Calculations on CrNi7 (space group Fm-3m) with r2SCAN yield a mean density of states in a window of roughly ±0.4 eV centred on E_F of 1.201 states/eV per atom, a spin polarization near the Fermi level of -27.52 % and a largest local magnetic moment (spin contribution) of 2.713 Bohr magnetons. With rVV10, we obtain for a neutral sulfur vacancy (site 1 of 4) in TaSn3S8 (space group P-3m1) (36-atom supercell) a mean density of states in a window of roughly ±0.4 eV centred on E_F of 0.217 states/eV per atom. With r2SCAN+rVV10, we obtain for a neutral nickel vacancy (next to 2 Pt and 6 Sn) in Pt2Ni3Sn4 (space group P3m1) (36-atom supercell) a mean density of states in a window of roughly ±0.4 eV centred on E_F of 0.424 states/eV per atom. Calculations on antimony replacing germanium (site 4 of 4) in Y3Fe2Ge7 (space group P2/m) (1 out of 14) with PBEsol (remark: doubtful: the average over energy may be far from the value at the Fermi level itself, and can even change the other way) yield a mean density of states in a window of roughly ±0.4 eV centred on E_F of 0.566 states/eV per atom. Calculations on zirconium replacing platinum in L12 CrPt3 (1 out of 24) with PBEsol yield a mean density of states in a window of roughly ±0.4 eV centred on E_F of 0.991 states/eV per atom, a spin polarization near the Fermi level of 60.19 % and a largest local magnetic moment (spin contribution) of 2.799 Bohr magnetons. Calculations on ordered W0.5Mo0.5Ge0.5Si1.5 (space group P4mm) (ε_biaxial = +0.75%, strain plane (001)) with WC yield a mean density of states in a window of roughly ±0.4 eV centred on E_F of 0.153 states/eV per atom. With r2SCAN, we obtain for lacunar spinel V4GaSe8 (space group F-43m) a mean density of states in a window of roughly ±0.4 eV centred on E_F of 0.401 states/eV per atom, a spin polarization near the Fermi level of 19.99 % and a largest local magnetic moment (spin contribution) of 1.359 Bohr magnetons. With mBEEF, we obtain for Pd2AgSn (space group P4/mmm) a mean density of states in a window of roughly ±0.4 eV centred on E_F of 0.470 states/eV per atom. Calculations on a neutral silver vacancy (site 2 of 2) in Ag3Ni3TeO8 (space group C2/m) (30-atom supercell) with r2SCAN yield a mean density of states in a window of roughly ±0.4 eV centred on E_F of 0.167 states/eV per atom, a total spin moment per cell of 9 Bohr magnetons and a largest local magnetic moment (spin contribution) of 1.603 Bohr magnetons. Calculations on V2Au (space group Fmmm) with TPSS yield a mean density of states in a window of roughly ±0.4 eV centred on E_F of 0.886 states/eV per atom. With HSE06, we obtain for a neutral selenium vacancy in Hf6FeSe2 (space group P31m) (27-atom supercell) a mean density of states in a window of roughly ±0.4 eV centred on E_F of 0.532 states/eV per atom. With HISS, we obtain for a neutral gallium vacancy in SrCuGaSi2 (space group I-4m2) (25-atom supercell) a mean density of states in a window of roughly ±0.4 eV centred on E_F of 0.199 states/eV per atom.